Calculated properties

At the WC level, GaAl4P4Sb (R3m) (remark: doubtful: the gap is so narrow that the bands may be crossed or inverted) shows a theoretical minimum direct band gap of 0.272 eV.
According to PET-OMat-S (machine-learned potential), AlPS2Se2 (P1) (remark: without LO-TO splitting) has a highest phonon wavenumber at q = 0 (without LO–TO splitting) of 500 cm-1.